[HSE06] interstitial C near the interface of SiO2 on the polar faces of 4H-SiC, 4.5 Å inside the a-SiO2 layer, measured from interface 2 with the C-face (000-1) of 4H-SiC, charge +2: bonded to 1 O + 1 Si, charge -2: bonded to 1 O + 2 Si (remark: one site in one model; one charge is only metastable; includes a wider rearrangement of the stack; not converged with the cell's size; this method missed its lab check): ε(+2/+1) − E_VBM, 4H-SiC = -0.07 eV, E_CBM − ε(+2/+1) in 4H-SiC = 3.20 eV, +2/+1 trap level above the valence band edge of amorphous SiO2 = 2.11 eV, CTL (+2/+1) depth below the a-SiO2 CBM = 5.36 eV